Calculated properties

vdW-DF3-opt1 run on NbMo5W2 (P-4m2) (remark: doubtful: it includes the strain energy of another functional's geometry) finished: energy of mixing ΔE_mix (reference states: Nb3W and Mo3W, both in space group Pm-3n) = -16.03 meV atom⁻¹